First-principles data

Within transition-state theory on r2SCAN+rVV10, the reaction Mo(PhEt)(PhEt·H)* + H2 → MoH(PhEt)* + PhEt·H2 on amorphous SiO2 with 4.1 OH per nm², carrying the product of O-H* + Mo(PhEt)2 → O-Mo(PhEt)(PhEt·H)* (1.45 nm² cell, gas at 10 Pa) (remark: not checked against measurements; a lower path may exist; one patch of a glass that a learned potential made; the precursor's own reaction is doubtful; the slab has a lower form; with estimated vibrations) is found to have a log₁₀ of the net reaction rate per surface site (s⁻¹) at 150 °C, side reactions ignored of -12.6, a log₁₀ of the net reaction rate per surface site (s⁻¹) at 250 °C, side reactions ignored of -8.7, a log₁₀ of the net reaction rate per surface site (s⁻¹) at 350 °C, side reactions ignored of -6.1 and a log₁₀ of the net reaction rate per surface site (s⁻¹) at 450 °C, side reactions ignored of -4.2.
Within optB88-vdW//rev-vdW-DF2, the elementary step Al(CH3CH(CH2)CH3)3* + Ta(CH3)3Cl2* → Al(CH3CH(CH2)CH3)3Cl* + Ta(CH3)3Cl* over Al3Ta(110) with Al termination (remark: this method puts whole depositions too far uphill; an adsorbed state has a lower form, perhaps behind a barrier) is found to have a reaction energy E_rxn, non-interacting separate adsorbates of -1.93 eV.
Within HSE06, the (Mg_Ga + V_O) complex in beta-Ga2O3 (space group C2/m, monoclinic) (in its lowest form at each charge) (remark: not checked against measurements) is found to have an algebraically smallest eigenvalue of Pij, the elastic dipole tensor, in the -1 charge state with EF at the valence-band edge (positive if the crystal expands) of -6.9 eV, an intermediate principal component of the defect elastic dipole in charge state -1, Fermi energy at the valence-band maximum, positive for a defect that expands the host of 1.6 eV and a largest principal value of the elastic dipole tensor in charge state -1 with the Fermi level at the VBM (positive for lattice expansion) of 3.1 eV.
an extra Cu atom in organosilicate glass (SiCOH) with one methyl group to three Si (charge -1, Fermi level at mid-gap, mean over cells' lowest sites) was studied in DD-PBE0 on r2SCAN geometries (remark: not checked against measurements; the glass is a bond-switching model), where its solution energy relative to a free Cu atom equals 2.03 eV.
the gas-phase reaction Hf(CH3)2Cp2 → Hf(CH2)Cp2 + CH4 was studied in optB88-vdW//PBE0-D3(BJ) (remark: not checked against measurements), where its ΔH_rxn at 298 K equals 164.1 kJ/mol.
Cl occupying the oxygen site in underdense a-InGaZnO4 (ρ = 4.75 g cm⁻³) (Fermi level at the conduction band minimum, against ½Cl2 and ½O2) was studied in HSE06 (remark: a learned potential made the glass; not checked against measurements), where its formation energy standard deviation among defect sites, charge +1 equals 0.43 eV.
Within PBE0-D3(BJ), the gas-phase reaction ZnH(NMe2) → ZnH2 + MeN=CH2 is found to have an absolute value of the TS imaginary frequency of 698 cm^-1, an internuclear distance of the partially broken C-H bond in the activated complex of 1.647 Å, an internuclear distance of the partially broken Zn-N bond in the activated complex of 2.068 Å and a Zn-H distance of the forming bond at the TS of 1.678 Å.
the reaction Ni(acac)* → Ni(CH3C(O)CHC(CH2)O)* + H* on Ni/Si-terminated NiSi(111) (acac: acetylacetonate) was studied in optB88-vdW//rev-vdW-DF2 (remark: the same calculation in rev-vdW-DF2 missed its lab check; the barrier may be far too high, as the path may not begin at the reactant's lowest pose), where its Ea from the adsorbed reactant equals 1.17 eV.
initially clean anatase TiO2(101) after adsorption of 2.6 HF/nm² (1.16 nm² cell) was studied in r2SCAN+rVV10, where its number of broken back bonds per cell equals 0.0.
the reaction MoF5* + Si* → MoF4* + SiF* on Si-terminated Mo3Si(110) was studied in harmonic transition-state theory on rev-vdW-DF2 (remark: this method missed its lab check on barriers; a bond is so stretched that an adsorbate may be little more than its pieces; the path may rise further; only an estimate, as no saddle converged), where its 300 °C reverse rate constant per site at unit coverages, log10(k/s⁻¹) equals -1.1.
Within r2SCAN on HSE06 geometries, the point defect Co_In in bixbyite In2O3 (space group Ia-3, cubic) (charge +1, spin 1/2, on the In site with 6 O at a mean 2.18 Å, about S6 symmetry, nucleus: In with 6 O at 2.11 to 2.22 Å, 3.82 Å from the atom with the most spin, mean of 6 alike) is found to have a ¹¹⁵In nuclear quadrupole coupling constant of -139 MHz and a local spin population from Voronoi analysis of 0.001 electrons.
a lone Ti ad-atom on Cu(111) (unreacted with the surface) was studied in RPBE (remark: the same calculation in r2SCAN+rVV10 missed its lab check), where its binding energy relative to the free atom (positive = bound) equals 2.95 eV.
the Zr–Tl pair (neutral atoms, isolated) (lowest electronic state found, head-on collision, by centre-of-mass energy) was studied in scalar-relativistic Hartree-Fock (remark: not checked against measurements), where its distance of closest approach at 300 eV equals 0.987 Å, its distance of closest approach at 1000 eV equals 0.738 Å and its distance of closest approach at 3000 eV equals 0.536 Å.
A surface Ru atom (bonded to H and 9 Ru, and to Ge of the adsorbate; 1.2 Å below the adsorbate-free surface's top heavy atom) beside reacted GeH4 (split into GeH3 (on Ru) and H (on Ru)) on (0001) face of ruthenium with 25% of its hcp hollows filled by oxygen in a 2×2 superstructure (coverage 0.99 per nm²) was studied in r2SCAN+rVV10 (remark: other products may be lower), where its r(Ru-H) equals 1.71 Å, its length of the shortest ruthenium–ruthenium bond equals 2.60 Å, its longest Ru–Ru bond length equals 2.75 Å and its length of the Ru-Ge bond to the adsorbed species equals 2.53 Å.
SiClN(CH3)2 on Si-terminated tetragonal WSi2(112) was studied in optB88-vdW//rev-vdW-DF2 (remark: the same calculation in rev-vdW-DF2 missed its lab check), where its formation energy relative to CH4(g), NH3(g), SiH4(g), HCl(g) and H2(g) equals -0.56 eV.
Within ωB97M-V//PBE0-D3(BJ), the gas-phase reaction SnH3(NMe2) → SnH2 + HNMe2 (remark: not checked against measurements) is found to have a heat of reaction at 298 K (ΔH, negative if exothermic) of 64.6 kJ/mol, a reaction free energy at 298 K and 1 bar of 20 kJ/mol, a reaction free energy at 500 K and 1 bar of -11 kJ/mol and a reaction free energy at 700 K and 1 bar of -40 kJ/mol.
Within LAK + Boltzmann transport with a constant mean free path, Hf2Be17 (space group R-3m, rhombohedral) (r2SCAN structure) (remark: the same calculation in r2SCAN missed its lab check) is found to have a low-field ordinary Hall constant at 295 K for a field applied along the a direction (positive if hole-like) of 3.27 ×10⁻¹⁰ m³/C, an ordinary Hall coefficient R0 in the low-field limit (T = 295 K, H ∥ c, negative for electrons) of 1.89 ×10⁻¹⁰ m³/C and an orientationally averaged weak-field ordinary Hall coefficient at 295 K of 2.81 ×10⁻¹⁰ m³/C.
Within r2SCAN molecular dynamics, one impact of a neutral 4 eV Xe atom on Pt(111) without adsorbates (incident at 45° from the normal, on a line that passes 0.92 Å from Pt at the top and 1.05 Å from Pt at the top, slab at 0 K, depths below the host's highest atom, negative above it) (remark: one trajectory, not a mean) is found to have a slab kinetic energy at 400.1 fs of 0.79 eV.
gaseous SnMe3Br⁺ (doublet, cation of: bromotrimethyltin) was studied in ωB97X-D3(BJ), where its zero-point vibrational energy equals 2.922 eV.
Within ωB97M-V, the gas-phase reaction RhCl(PF3)2 + H2 → RhH(PF3)2 + HCl is found to have an absolute value of the TS imaginary frequency of 178 cm^-1, a transition-state H-H bond length (bond being broken) of 1.477 Å, an internuclear distance of the partially broken Rh-Cl bond in the activated complex of 2.485 Å, a Cl-H distance of the forming bond at the TS of 1.388 Å and a Rh-H distance of the forming bond at the TS of 1.636 Å.
N in an interstitial site at the coincidence boundary between WSi2(110) (tetragonal) and SiC(111) (3C polytype, Si-terminated) (one solute atom per 0.71 nm², matched at 4:9 surface cells, rotated by 0.2°, SiC strained by -1.7% and -2.5%) was studied in r2SCAN (remark: not checked against measurements; an idealized interface, with no sites tried inside the SiC), where its EFS^seg, bulk WSi2 interstitial site to WSi2 fracture surface (negative if bound) equals -4.73 eV.
a Si dangling bond (backed by two Ge and one Si) with added NH2 near the interface of HfO2/SiO2 on Si0.75Ge0.25(001) strained to Si (0.6 Å into the Si0.75Ge0.25 from interface 4, the lower (001) face of Si0.75Ge0.25 against SiO2) was studied in r2SCAN (remark: one site in one model; the site was built around H, so may be tight; a lower structure may be missing; the passivant also bonds to other atoms; not checked against measurements), where its EB vs. free NH2 radical, positive if bound, constant charge 0 equals 3.26 eV, its binding energy (positive if bound) relative to a free NH2 radical (Fermi level at the VBM of Si0.75Ge0.25) equals 3.26 eV, its binding energy (positive if bound) relative to a free NH2 radical (Fermi level at mid-gap of Si0.75Ge0.25) equals 3.25 eV and its binding energy (positive if bound) relative to a free NH2 radical (Fermi level at the CBM of Si0.75Ge0.25) equals 2.97 eV.
Within r2SCAN ΔSCF on r2SCAN+rVV10 geometries, a C atom (bonded to 2 C and S) of intact adsorbed PhSH on 0.5 ML O(3-fold hollow)/Mo(110)-(2×1) (coverage 0.89 per nm²) (remark: its lab check passed, but had no case like this) is found to have an EB(C 1s) (EF = 0, calibrated to one experimental line) of 285.11 eV.
Within r2SCAN+rVV10, ZrO2 (Pca2₁) doped with Ti at 6.25% of the cation sublattice ((111) film at -3% biaxial strain, one quasi-random Zr30Ti2O64 cell, uniform polarization reversal with the polar and spacer layers swapping roles) (remark: this method missed its lab check; the path passes a structure below both polar states; real films switch at far lower fields) is found to have a theoretical intrinsic coercivity from the steepest slope of the polarization-reversal path, forward of 10.1 MV/cm and a backward-switching intrinsic Ec, from the steepest gradient of the energy–polarization path of 10.0 MV/cm.